First-principles data

compound, case, theory, remark, greatest distance of any O atom from its ideal site [angstrom]
perovskite (BaZrO3)_8 containing 6 substitutional Hf at Zr positions, single quasirandom supercell with P4/mmm symmetry at zero stress, r2SCAN+rVV10, not checked against measurements, 0.01